Simulation summary

compound	space group	system	functional	result
ordered Ba0.2Sr0.8TiO3 (001) surface	No. 123	-	r²SCAN	specific surface energy 1.09 J/m²
Bi15SbO24	P1	-	HSE06 with spin-orbit coupling	HSE06 band-gap energy (SOC included) 3.09 eV; HSE06 spin splitting at the valence band maximum 1 meV; linear-in-k spin-splitting parameter of the valence band edge from HSE06 0.10 eV Å; Rashba contribution to the spin texture at the valence band edge (HSE06) 80 %; single-axis spin fraction at the valence band edge in HSE06 76 %; overall uniaxial spin fraction at the valence band maximum in HSE06 76 %
FGaO	No. 62	-	r²SCAN	magnetic moment 0.00 μ_B/atom
TlTbTe2	R-3m	(0001) surface	the study of adsorption in HSE06 (starting from r2SCAN+rVV10's structures)	energy of adsorption of CO from the Heyd–Scuseria–Ernzerhof (HSE06) functional -0.06 eV